Compound	Symmetry	Functional	Softest optical mode frequency at q = 0 (negative if unstable) [cm⁻¹]
rhombohedral Hg1 Pb3 Sn1 Te5	R3m, #160	PET-OMat-S (machine-learned potential)	19.55